Calculated properties

| Formula | Symmetry | System | Theory | Remark | Result |
|---|---|---|---|---|---|
| amorphous HfO2 with 6.7 OH groups per square nanometer | - | reaction O-Hf(NMe2)3* + H2O → O-Hf(NMe2)2(OH)* + HNMe2 (co-reactant's ligand exchange; following O-H* + Hf(NMe2)4 → O-Hf(NMe2)3* + HNMe2; the grafted Hf is bonded to one O and one OH of the surface), 1.19 nm² simulation cell | RPBE//r2SCAN+rVV10 | r2SCAN+rVV10 missed its lab check on barriers; a barrierless path may exist; one patch of a glass that a learned potential made; the barrier may be largely the molecule's release from another site | activation barrier (from the adsorbed state) -0.12 eV; transition-state energy (relative to the separated reactants) -0.33 eV; reverse barrier (from the adsorbed products) 0.55 eV; overall barrier (largest rise from any state to a later one, desorption included) 0.00 eV |
| 4H-silicon carbide | - | Fe dopant on a Si site (FeSi), 4H polytype, charge 0, spin 2, on the hexagonal site of Si, about Cs symmetry, nucleus: Si with 4 C at 1.86 to 1.89 Å, 3.09 Å from the atom with the most spin, the lower in isotropic coupling's size of 2 such | hybrid DFT (HSE06) | - | net spin on the atom (in its Voronoi cell) 0.021 electrons; net s spin on the atom (in its PAW sphere) 0.002 electrons; net p spin on the atom (in its PAW sphere) 0.007 electrons; net d spin on the atom (in its PAW sphere) 0.005 electrons |
| amorphous InGaZnO4 | - | Ga atom (bonded to 5 O; 3.71 Å from the defect) at interstitial H (charge +1; as a hydroxyl; nearest metals Ga at 2.5 Å, Zn at 2.6 Å, Zn at 2.7 Å, In at 2.7 Å and Zn at 3.1 Å) | DFT (r2SCAN) | such values missed their lab check; a learned potential made the glass | quadrupole coupling C_Q of ⁷¹Ga 16.2 MHz; field-gradient asymmetry η 0.54 |
| missing O atom with N added, near the boundary of amorphous Al2O3 on amorphous In3GaZn2O8 | - | at a depth of 0.4 Å in amorphous In3GaZn2O8 from interface 1 | hybrid DFT (HSE06) | one site in one model; the glass itself may hold the carrier; the passivant doesn't stay bonded at the defect; this method missed its lab check | transition level above valence band of amorphous In3GaZn2O8 (+2/+1) 0.67 eV |
| β-Si3N4 | P63/m | Y on Si's site | hybrid DFT (HSE06) | not checked against measurements | zero phonon line (electron capture at charge 0) 5.01 eV; relaxation energy (electron capture at charge 0) 2.03 eV; emission peak if radiative (electron capture at charge 0) 2.98 eV; emission width at 300 K (electron capture at charge 0) 0.92 eV |
| methylated a-SiO2 slab modeling SiOCH, bearing 2.8 Si-CH3 groups and 1.4 OH groups per nm² | - | reaction RuCpEt(CO)2 → Ru(C5H5)Et(CO)* + CO (RuCpEt(CO)2 = dicarbonyl(cyclopentadienyl)(ethyl)ruthenium) at a full inhibitor layer of bis(dimethylamino)dimethylsilane (bound by SiMe2(NMe2)2 + H* → SiC4H12N* + C2H7N; 0.7 per nm²), 1.45 nm² periodic slab model | rev-vdW-DF2//r2SCAN+rVV10 | not checked against measurements; one patch of a glass that a learned potential made; the slab may have a lower form | reaction energy (from the separated reactants to the adsorbed products) 2.17 eV; reaction energy (from the separated reactants to the separated products) 2.10 eV |
| random-alloy hcp Ru0.833Ta0.167 with its (0001) plane slipped by half of 1/3[1-100] | - | without solute segregation | DFT (r2SCAN) | rough | expansion normal to the fault 0.08 Å |
| He–Ca pair (neutral atoms, isolated) | - | μ < 0 if Ca is δ−, lowest-energy electronic solution found | scalar-relativistic r2SCAN | - | dipole moment (1.2 Å apart) 0.52 D; dipole moment (1.3 Å apart) -0.23 D; dipole moment (1.4 Å apart) -0.87 D; dipole moment (1.5 Å apart) -1.39 D; dipole moment (1.6 Å apart) -1.79 D; dipole moment (1.8 Å apart) -2.30 D |
| a-In–Ga–Zn–O with cation ratio In:Ga:Zn = 10:1:1 | - | O atom (bonded to 3 In; 3.77 Å from the defect) at interstitial H (charge -1; as a hydroxyl; nearest metals In at 2.4 Å, In at 2.5 Å, In at 2.5 Å, In at 2.6 Å and In at 3.1 Å) | DFT (r2SCAN) | not checked against measurements; a learned potential made the glass; it may ionize in a larger cell; metals trap two of the electrons, and in HSE06 such forms are almost never as stable as charge +1; includes a lasting rearrangement of the glass; without the cell's charged background, about 0.2 eV higher per unit of positive charge; with the core hole its sign may differ | initial-state O 1s binding-energy shift (relative to its element's mean in the defect-free film) -0.09 eV; initial-state O 1s binding-energy shift (relative to the same atom without the defect) 0.31 eV |
| cubic NbC (niobium carbide) | Fm-3m, no. 225 | dissolved Co, Δμi ≤ 0 and vacancy E_f ≥ 0 as the only bounds on the rich limits, no limits from other compounds | DFT (r2SCAN) | this method missed its lab check; this route is in doubt | equilibrium activation energy of diffusion by Nb vacancies, from its most stable site (Nb-rich) 6.93 eV; equilibrium activation energy of diffusion by C vacancies, from its most stable site (Nb-rich) 2.84 eV; equilibrium activation energy of diffusion by Nb vacancies, from its most stable site (C-rich) 6.87 eV; equilibrium activation energy of diffusion by C vacancies, from its most stable site (C-rich) 3.03 eV |
| reaction of [Zr(OH)4(H2O)2] with H3PO4 in water to give [Zr(HPO4)(OH)2(H2O)3] and H2O | - | ligand, in any protonation state: phosphate | r2SCAN-D4/SMD//B3LYP-D4 with no outer waters | not checked against measurements, and ωB97M-V/SMD's mean absolute error on binding constants is 8.1 log units | log10 of the equilibrium constant at 25 °C 10.6 |
| reaction Ru(EtCp)(dmpd)* + O* → Ru(cyclo[C(CH2CH3)CCHCHCH])(dmpd)* + OH* on Ru(10-15) | - | dmpd: 2,4-dimethylpentadienyl | optB88-vdW//rev-vdW-DF2 | this method puts whole depositions too far uphill | reaction energy (each species adsorbed separately) -0.98 eV |
| a-In–Ga–Zn–O with cation ratio In:Ga:Zn = 1:1:2 | - | Zn atom (bonded to 4 O; to 3 O without the defect; 3.69 Å from the defect) at interstitial H (charge -1; as H on metal; nearest metals Zn at 1.7 Å, Zn at 1.8 Å, Ga at 2.2 Å, Zn at 2.9 Å and Zn at 3.1 Å) | DFT (r2SCAN) | not checked against measurements; a learned potential made the glass; usually not the lowest form at this charge; includes a lasting rearrangement of the glass; without the cell's charged background, about 0.2 eV higher per unit of positive charge; with the core hole its sign may differ | initial-state Zn 1s binding-energy shift (relative to its element's mean in the defect-free film) 0.18 eV; initial-state Zn 1s binding-energy shift (relative to the same atom without the defect) -0.18 eV |
| the aqueous cleavage of the Si-C bond of Si(OH)3-CH2SiH3 (a cluster model of SiC or SiCO) by acid hydrolysis with H3O⁺ | - | 3 further explicit waters, etchant at 1 mol/L, dissociative path | PBE0-D3(BJ)/SMD//B3LYP-D4 | this method missed its lab check; in ωB97M-V/SMD it lies below a neighboring minimum, so is no barrier from that side; probably too high, as the hydronium must stay beside the bond | Gibbs energy of the third transition state relative to the separated reactants (H transfer, 25 °C) 123.1 kJ/mol |
| C11b MoSi2(110)/C11b MoSi2(110) interface containing 7.1 × 10¹⁴ F atoms/cm² | - | sequence from the lowest layer up, close-packed atomic rows parallel to each other | DFT (r2SCAN) | an idealized interface; a lower structure may exist | mean Bader charge of the interlayer's F atoms -0.81 e; shortest F-Si distance 1.61 Å; shortest F-Mo distance 2.08 Å |
| reaction CuCl* → Cu* + Cl* on Al-terminated θ-CuAl2(001) precovered with 21.9 Cu per nm² | - | periodic surface cell of 1.46 square nanometres | harmonic transition-state theory on r2SCAN+rVV10//rev-vdW-DF2 | the same calculation in rev-vdW-DF2 missed its lab check on clean surfaces' barriers; the surface itself rearranges; the layer rearranges into a lower form than its reference; the layer has a lower arrangement that the search missed; the layer is metastable; no saddle was found on the path; may be too fast, as any rise to the separated fragments isn't counted; a reactant or product has no intact minimum | log10 of the backward rate constant in s⁻¹ (300 °C, per site at unit coverages) 13.1 |
| bare Au(111) | - | ordered monolayer of the thiol C4H10S (R-SH → RS* + ½ H2, R = butyl), 3.92 molecules per nm², 2 per cell | rev-vdW-DF2 | not checked against measurements; without the metal adatoms that real thiolates bind; without the herringbone reconstruction | reaction energy per molecule (from the uncoated surface and the gas, negative if favourable) -0.84 eV; reaction energy per area (from the uncoated surface and the gas, negative if favourable) -3.3 eV/nm² |
| SiO2/Si3N4 | - | N atom (bonded to 3 Si at 1.70 to 1.79 Å; 3.3 Å from the defect's centre; 3.7 Å into the amorphous Si3N4 from the interface) at an N vacancy (charge 0; spin moment 1 μB; 5.8 Å into the amorphous Si3N4 from the interface) in a stack | PBEsol ΔSCF on HSE06 geometries | atoms' shifts narrowly missed their lab check; one small model of the interface; atoms move off their sites | initial-state part of the N 1s shift (relative to the same atom without the defect) -0.26 eV; final-state (screening) part of the N 1s shift (relative to the same atom without the defect) 0.01 eV |
| Si | Fd-3m | in compression along [100], other stresses relaxed | RPBE | - | true compressive stress (at 12% compressive strain) 10.5 GPa; true compressive stress (at 14% compressive strain) 11.1 GPa; true compressive stress (at 16% compressive strain) 11.4 GPa; true compressive stress (at 18% compressive strain) 11.4 GPa; true compressive stress (at 20% compressive strain) 11.3 GPa; true compressive stress (at 22% compressive strain) 11.1 GPa |
| cubic Cu (copper) | Fm-3m, no. 225 | solute In on the (111) surface, unreconstructed vicinal (557), A-type steps, 12.4 Å terraces, In adatom attached to the step, one per 7.6 Å of step length | DFT (PBEsol) | converged only to about 0.04 eV | change in the work function from the clean surface's -0.13 eV |
| dissociation step *CCHCHCC → *CHCC + *CHC on the (111) facet of Mo | - | - | RPBE//rev-vdW-DF2 | not checked against measurements | reaction energy (each species adsorbed separately) -0.26 eV |
| Hf adatom on a free-standing graphene sheet with a C monovacancy edged by 3 N dopants, one on each rim site | - | - | HSE06+rVV10 on r2SCAN+rVV10 geometries | not checked against measurements; assumes that the spin changes freely; leaving the opening costs more | barrier to pass through the sheet from where it lands 2.13 eV |
| an isolated pair of neutral Ga and Hf atoms | - | lowest electronic state found, spin-unrestricted | scalar-relativistic r2SCAN | spin-contaminated, so the true ground state's may differ | net number of unpaired spins (2 Å apart) 1; net number of unpaired spins (2.2 Å apart) 1 |
| [Ru(H2P2O7)(H2O)5]+ in water | - | octahedral, doublet, ligand bound by 1 phosphoryl O, protonated at phosphoryl O ×2; ligand, in any protonation state: pyrophosphate | ωB97M-V/SMD//B3LYP-D4 with no outer waters | - | HOMO energy -10.000 eV; LUMO energy (may be a diffuse state) -1.303 eV; continuum solvation energy -504.7 kJ/mol; dipole moment (about the center of mass) 24.60 D |
| Al2SiO5 (amorphous) | - | one He atom, lowest-energy solute site in one amorphous cell, centred 2.63 Å from the nearest atom of the solute-free host, minimum solute–host separation r(He–O) = 2.65 Å | r2SCAN on r2SCAN+rVV10 geometries | not checked against measurements; a learned potential made the glass | solution energy (from the free gas, negative if bound) 0.04 eV |
| N(CH3)3 adsorbed on Al/Sc-terminated Al3Sc(111) | - | periodic surface cell of 1.16 square nanometres | RPBE//rev-vdW-DF2 | not checked against measurements | mean adsorption energy per adsorbate (negative if bound) (0.9 per nm²) -0.22 eV; mean adsorption energy per adsorbate (negative if bound) (1.7 per nm²) -0.09 eV; mean adsorption energy per adsorbate (negative if bound) (2.6 per nm²) 0.03 eV; mean adsorption energy per adsorbate (negative if bound) (3.4 per nm²) 0.15 eV |
| initially bare (10-10) surface of wurtzite ZnO after O→S exchange of 1.5 per nm² | - | in-plane supercell area: 1.34 nm2 | r2SCAN+rVV10 | - | mean Bader charge before the modification (surface Zn bonded to 1 S of the added atoms) 1.27 e; mean Bader charge after the modification (surface Zn bonded to 1 S of the added atoms) 1.16 e; mean length of the intact back bonds to O before the modification (surface Zn bonded to 1 S of the added atoms) 1.959 Å; mean length of the intact back bonds to O after the modification (surface Zn bonded to 1 S of the added atoms) 1.955 Å |
| N on O's site in amorphous In-Ga oxide (In:Ga = 2:1) | - | - | HISS | a learned potential made the glass; not checked against measurements, and a related check on crystals missed; a single hole may be bound too weakly | standard deviation over sites of the effective correlation energy U 0.76 eV |
| gas-phase reaction NbF4 → NbF3 + F | - | - | a collision-limit estimate on r2SCAN-D4//PBE0-D3(BJ) with Lindemann falloff | not checked against measurements; a ground state's spin is unsure | log10 of an upper bound on the rate constant in s⁻¹ (300 °C, in 100 Pa of N2) -34.4 |
| Ge–Pb pair (neutral atoms, isolated) | - | energy: CM frame, scattering: classical, potential: repulsive part, state: lowest found | scalar-relativistic CCSD(T) | not checked against measurements | momentum-transfer cross section (at 100 eV) 4.88 Å²; momentum-transfer cross section (at 300 eV) 3.20 Å² |
| the reaction Al(CH3CH(CH2)CH3)2F* → Al(CH3CH(CH2)CH3)F* + CH3CH(CH2)CH3* on Al/Rh-terminated RhAl(110) | - | - | harmonic transition-state theory on RPBE//rev-vdW-DF2 | - | log10 of the forward rate constant in s⁻¹ (200 °C) 10.2; log10 of the forward rate constant in s⁻¹ (300 °C) 10.7; log10 of the forward rate constant in s⁻¹ (400 °C) 11.0; log10 of the backward rate constant in s⁻¹ (300 °C, per site at unit coverages) 7.0; log10 of the reaction probability per collision from the gas (300 °C) -5.8 |
| a-In–Ga–Zn–O with cation ratio In:Ga:Zn = 2:1:2 | - | O atom (bonded to 1 In, 1 Ga and 2 Zn; to 1 In, 1 Ga and 1 Zn without the defect; 3.69 Å from the defect) at interstitial H (charge -1; as a hydroxyl; nearest metals Ga at 2.3 Å, In at 2.4 Å, In at 2.6 Å, Zn at 2.7 Å and In at 2.9 Å) | DFT (r2SCAN) | such values missed their lab check; a learned potential made the glass; metals trap two of the electrons, and in HSE06 such forms are almost never as stable as charge +1 | quadrupole coupling C_Q of ¹⁷O 2.44 MHz; field-gradient asymmetry η 0.34 |